compound  system  method  remark  QCC C_Q for In-115 [MHz]  quadrupolar asymmetry
amorphous InGaZnO4 (cooled at 3 K/ps)  In atom (bonded to 5 O; 3.48 Å from the defect) at interstitial H (charge -1; as H on metal; nearest metals Ga at 1.7 Å, Zn at 1.9 Å, Ga at 2.4 Å, Ga at 2.6 Å and Ga at 3.2 Å)  DFT (r2SCAN)  such values missed their lab check, which had only other elements; a learned potential made the glass; usually not the lowest form at this charge  171  0.50